Computed values

Pt₃Cu₄Al(112̄0) slab (space group R3m), 6.8 Å slab
functional: DFT-PBEsol
DOS within ~0.2 eV of EF: 0.710 states/eV per atom

Zr2CrZn (space group P4/mmm), (110) surface, 6.9 Å film
functional: r²SCAN+rVV10
DOS within ~0.2 eV of EF: 0.784 states/eV per atom
electron spin polarization in an energy window around EF: -48.20 %
maximum site-projected spin moment: 3.447 μ_B

Ru(110) slab (space group Fm3̄m), 16.0 Å slab
functional: r²SCAN+SOC
DOS within ~0.2 eV of EF: 1.100 states/eV per atom

La3Si2C2 (space group I4/mmm), (100) surface, 3.8 Å film
functional: DFT (LDA)
DOS within ~0.2 eV of EF: 0.808 states/eV per atom

Co₃NiSiGe(100) slab (space group Pmn2₁), 3.7 Å slab
functional: DFT-r2SCAN
DOS within ~0.2 eV of EF: 0.445 states/eV per atom
electron spin polarization in an energy window around EF: -33.41 %
maximum site-projected spin moment: 1.814 μ_B

Ta7Mo (space group I4/mmm), (100) surface, 11.5 Å film
functional: DFT (LDA)
DOS within ~0.2 eV of EF: 1.218 states/eV per atom

Fe₂Ir (space group Cmcm)
functional: DFT-PBEsol
remark: not the ground state; doubtful
DOS within ~0.2 eV of EF: 1.165 states/eV per atom
Voigt–Reuss–Hill shear modulus: 169.3 GPa
E_Hill: 401.3 GPa
maximum site-projected spin moment: 0.969 μ_B
polycrystalline Poisson's ratio ν (Hill average): 0.185
speed of sound (longitudinal, polycrystalline): 5.467 km s⁻¹

CaAgGe₂(010) slab (space group P2₁/m), 6.4 Å slab
functional: DFT (LDA)
DOS within ~0.2 eV of EF: 0.343 states/eV per atom